Computed values

Calculations on monoclinic VAu4 [#12] (+1.2% shear strain between [010] and [100]) with PBEsol yield a density of states within about 0.4 eV of the Fermi level of 0.764 states/eV per atom, an energy relative to the unstrained cell of 0.533 meV/atom and a shear stress of 0.866 GPa.

Calculations on cubic ScCu7O12 [#204] (+1.5% biaxial strain in the (110) plane) with PBEsol yield a density of states within about 0.4 eV of the Fermi level of 0.451 states/eV per atom, an energy relative to the unstrained cell of 3.248 meV/atom and a mean in-plane stress, positive in tension of 4.181 GPa.

With WC, we obtain for triclinic FeCo2NiPd [#2] (P-1 order with 60% unlike pairs) a density of states within about 0.4 eV of the Fermi level of 1.014 states/eV per atom, a spin polarisation near the Fermi level of -61.49 % and a largest spin moment on one atom of 2.687 μB.

Calculations on monoclinic Ta4MoRuC2N4 [#8] (+1.5% biaxial strain in the (001) plane, other dimensions held) with r²SCAN yield a density of states within about 0.4 eV of the Fermi level of 0.407 states/eV per atom, an energy relative to the unstrained cell of 9.050 meV/atom and a mean in-plane stress, positive in tension of 8.435 GPa.